crystal & space group & case & functional & remark & substitution energy E$_{sub}$ [eV] \\
\hline
D024 TiPt$_3$ & P6$_3$/mmc, hexagonal & tin substituting for titanium (site 2 of 2), substituted fraction x = 1/8 & DFT (PBEsol) & - & 2.1 \\
K$_3$Na$_3$Bi$_2$ & P3m1, trigonal & cesium substituting for potassium (next to 4 Bi, 1 K and 6 Na), substituted fraction x = 1/12 & DFT (r2SCAN) & - & 0.3 \\
Sn6SiO8 & I-4m2 & Ti substituting for Sn, 1 in 12 & DFT (PBEsol) & - & -0.8 \\
Zr5Te4 & I4/m & Sc substituting for Zr (12-fold site), 1 in 15 & hybrid DFT (HSE06) & doubtful: it includes the strain energy of another functional's geometry & 0.3 \\